Simulation summary

Within r2SCAN, Ca3Al2GeAs (space group Imm2) (spin-orbit: if heavy) is found to have a logarithmic mean energy of the phonons that couple in r2SCAN, with any correction for spin-orbit coupling of 12.9 meV, a London penetration depth without defects in r2SCAN, with any correction for spin-orbit coupling of 103 nm, a coherence length without defects in r2SCAN, with any correction for spin-orbit coupling of 42 nm, a spread of the superconducting gap over the Fermi surface in r2SCAN, with any correction for spin-orbit coupling of 97 %, a product of λ and the phonons' mean square energy in r2SCAN, with any correction for spin-orbit coupling of 213 meV² and a depairing current density without defects of 22.7 MA/cm². Within r2SCAN, rock-salt scandium monosulphide (space group No. 225) (spin-orbit: if heavy) is found to have a logarithmic mean energy of the phonons that couple in r2SCAN, with any correction for spin-orbit coupling of 16.2 meV, a London penetration depth without defects in r2SCAN, with any correction for spin-orbit coupling of 40 nm, a coherence length without defects in r2SCAN, with any correction for spin-orbit coupling of 66 nm, a spread of the superconducting gap over the Fermi surface in r2SCAN, with any correction for spin-orbit coupling of 54 %, a product of λ and the phonons' mean square energy in r2SCAN, with any correction for spin-orbit coupling of 324 meV² and a thermodynamic critical field at 0 K of 94 mT. Sc3AlC4 (space group Cm) (spin-orbit: if heavy) was studied in r2SCAN, where its logarithmic mean energy of the phonons that couple in r2SCAN, with any correction for spin-orbit coupling equals 28.7 meV and its product of λ and the phonons' mean square energy in r2SCAN, with any correction for spin-orbit coupling equals 697 meV². Within r2SCAN, hexagonal BeSc2Si3 (space group No. 191) (spin-orbit: if heavy) is found to have a logarithmic mean energy of the phonons that couple in r2SCAN, with any correction for spin-orbit coupling of 29.4 meV and a product of λ and the phonons' mean square energy of 256 meV².